formula	system	functional	charge on Ru in the first product from Hirshfeld population analysis [e]	F–H internuclear separation for the new bond in the second-listed product [angstrom]	Mayer bond order (MBO) of the newly formed F–H bond in the second product	F Hirshfeld charge (product 2) [e]
gas-phase abstraction Ru(PhEt)(chd) + F → Ru(cyclo[CH2CHCHCHCHCH])(PhEt) + HF	PhEt: ethylbenzene, chd: 1,3-cyclohexadiene	ωB97X-D3(BJ)	0.29	0.93	0.97	-0.22